## polar orthorhombic (Pca21) ZrO2 with S on 3.12% of the anion sites, stress-free, Zr32O62S2 cell, single domain, axis 1 the long one and 3 along the polarization as counted from fluorite
r2SCAN results
remark: not checked against measurements
stress-form piezoelectric constant (e33): -1.56 C/m²
stress-form piezoelectric constant (e31): -1.75 C/m²
stress-form piezoelectric constant (e32): -1.97 C/m²
stress-form piezoelectric constant (e15): -0.28 C/m²
stress-form piezoelectric constant (e24): 0.73 C/m²

## polar orthorhombic (Pca21) HfO2 with Ba on 3.12% of the cation sites and compensating vacancies on 1.56% of the O sites, (111) film at 0% biaxial strain, one quasi-random Hf31BaO63 cell, single domain, axis 1 the long one and 3 along the polarization as counted from fluorite
r2SCAN+rVV10 results
remark: not checked against measurements
stress-form piezoelectric constant (e33): -1.44 C/m²
stress-form piezoelectric constant (e31): -1.58 C/m²
stress-form piezoelectric constant (e32): -1.61 C/m²
stress-form piezoelectric constant (e15): -0.25 C/m²
stress-form piezoelectric constant (e24): 0.55 C/m²

## wz-AlN:Mg,Ta with 16.7% Mg and 8.33% Ta as percentages of all cation sites, (0001) film at -2% biaxial strain, one quasi-random Al36Mg8Ta4N48 cell, single domain
r2SCAN+rVV10 results
remark: not checked against measurements
stress-form piezoelectric constant (e33): 1.35 C/m²
stress-form piezoelectric constant (e31): -0.67 C/m²
stress-form piezoelectric constant (e15): -0.42 C/m²
e31,f: -1.13 C/m²

## B-substituted wurtzite Al0.75Sc0.25N (8.33% cation-site substitution), (0001) film at +1% biaxial strain, one quasi-random Al32Sc12B4N48 cell, single domain
r2SCAN+rVV10 results
remark: not checked against measurements
stress-form piezoelectric constant (e33): 2.55 C/m²
stress-form piezoelectric constant (e31): -0.56 C/m²
stress-form piezoelectric constant (e15): -0.18 C/m²
e31,f: -1.96 C/m²

## B-substituted wurtzite AlN (6.25% cation-site substitution), stress-free, one quasi-random Al45B3N48 cell, single domain
LDA results
remark: not checked against measurements
stress-form piezoelectric constant (e33): 1.59 C/m²
stress-form piezoelectric constant (e31): -0.64 C/m²
stress-form piezoelectric constant (e15): -0.32 C/m²
e31,f: -1.12 C/m²

## HfO2:Ce in the polar orthorhombic phase at 6.25% cation substitution, the dopants filling adjacent (010) cation planes in turn, stress-free, Hf30Ce2O64 cell, single domain, axis 1 the long one and 3 along the polarization as counted from fluorite
r2SCAN+rVV10 results
remark: not checked against measurements
stress-form piezoelectric constant (e33): -1.57 C/m²
stress-form piezoelectric constant (e31): -1.57 C/m²
stress-form piezoelectric constant (e32): -1.49 C/m²
stress-form piezoelectric constant (e15): -0.21 C/m²
stress-form piezoelectric constant (e24): 0.63 C/m²

## wurtzite AlN with Ca on 18.8% of the cation sites and compensating vacancies on 6.25% of the N sites, stress-free, one quasi-random Al39Ca9N45 cell, single domain
PBEsol results
remark: not checked against measurements
stress-form piezoelectric constant (e33): 1.32 C/m²
stress-form piezoelectric constant (e31): -0.50 C/m²
stress-form piezoelectric constant (e15): -0.32 C/m²
e31,f: -1.12 C/m²

## polar orthorhombic (Pca21) Hf0.5Zr0.5O2 with Lu on 6.25% of the cation sites and compensating vacancies on 1.56% of the O sites, (111) film at -2% biaxial strain, one quasi-random Hf15Zr15Lu2O63 cell, single domain, axis 1 the long one and 3 along the polarization as counted from fluorite
r2SCAN+rVV10 results
remark: not checked against measurements
stress-form piezoelectric constant (e33): -1.73 C/m²
stress-form piezoelectric constant (e31): -0.83 C/m²
stress-form piezoelectric constant (e32): -1.62 C/m²
stress-form piezoelectric constant (e15): -0.08 C/m²
stress-form piezoelectric constant (e24): 0.72 C/m²

## Sn-alloyed polar Pca2₁ HfO2 with Sn on 6.25% of cation sites, (001) film at +2% biaxial strain, one quasi-random Hf30Sn2O64 cell, single domain, axis 1 the long one and 3 along the polarization as counted from fluorite
r2SCAN+rVV10 results
remark: not checked against measurements
stress-form piezoelectric constant (e33): -2.35 C/m²
stress-form piezoelectric constant (e31): -3.63 C/m²
stress-form piezoelectric constant (e32): -2.05 C/m²
stress-form piezoelectric constant (e15): -0.65 C/m²
stress-form piezoelectric constant (e24): 0.37 C/m²

## B4-type AlN with 41.7% of its cation sites occupied by Sc, columnar dopant ordering along the c axis, stress-free, Al28Sc20N48 cell, single domain
LDA results
stress-form piezoelectric constant (e33): 3.47 C/m²
stress-form piezoelectric constant (e31): -0.90 C/m²
stress-form piezoelectric constant (e15): -0.22 C/m²
e31,f: -4.22 C/m²

## polar orthorhombic (Pca21) Hf0.5Zr0.5O2 with La on 6.25% of the cation sites and compensating vacancies on 1.56% of the O sites, (001) film at -3% biaxial strain, one quasi-random Hf15Zr15La2O63 cell, single domain, axis 1 the long one and 3 along the polarization as counted from fluorite
LDA results
remark: not checked against measurements; functionals disagree widely
stress-form piezoelectric constant (e33): -0.77 C/m²

## charge-compensated Y/Sc co-doped polar orthorhombic Hf0.5Zr0.5O2 (Pca2_1) with Y on 3.12% and Sc on 3.12% of cation sites and vacancies on 1.56% of O sites, stress-free, one quasi-random Hf15Zr15YScO63 cell, single domain, axis 1 the long one and 3 along the polarization as counted from fluorite
r2SCAN+rVV10 results
remark: not checked against measurements
stress-form piezoelectric constant (e33): -1.35 C/m²
stress-form piezoelectric constant (e31): -1.31 C/m²
stress-form piezoelectric constant (e32): -1.47 C/m²
stress-form piezoelectric constant (e15): -0.19 C/m²
stress-form piezoelectric constant (e24): 0.67 C/m²

## wurtzite Al0.75Sc0.25N with Hf on 6.25% of the cation sites and compensating vacancies on 2.08% of the cation sites, (0001) film at +1% biaxial strain, one quasi-random Al32Sc12Hf3N48 cell, single domain
PBEsol results
remark: not checked against measurements
stress-form piezoelectric constant (e33): 3.28 C/m²
stress-form piezoelectric constant (e31): -0.71 C/m²
stress-form piezoelectric constant (e15): -0.16 C/m²
e31,f: -3.16 C/m²

## wz-AlN:Mg,Si with 16.7% Mg and 16.7% Si as percentages of all cation sites, (0001) film at -1% biaxial strain, one quasi-random Al32Mg8Si8N48 cell, single domain
r2SCAN results
remark: not checked against measurements
stress-form piezoelectric constant (e33): 1.21 C/m²
stress-form piezoelectric constant (e31): -0.62 C/m²
stress-form piezoelectric constant (e15): -0.37 C/m²
e31,f: -0.96 C/m²

## wz-GaN:Mg,Hf with 12.5% Mg and 12.5% Hf as percentages of all cation sites, stress-free, one quasi-random Ga36Mg6Hf6N48 cell, single domain
HSE06 results
remark: not checked against measurements
stress-form piezoelectric constant (e33): 1.50 C/m²
stress-form piezoelectric constant (e31): -0.52 C/m²
stress-form piezoelectric constant (e15): -0.25 C/m²
e31,f: -1.11 C/m²

## wurtzite Al0.75Sc0.25N with Ca on 4.17% of the cation sites and Hf on 4.17% of the cation sites, stress-free, one quasi-random Al32Sc12Hf2Ca2N48 cell, single domain
LDA results
remark: not checked against measurements
stress-form piezoelectric constant (e33): 2.57 C/m²
stress-form piezoelectric constant (e31): -0.78 C/m²
stress-form piezoelectric constant (e15): -0.32 C/m²
e31,f: -2.46 C/m²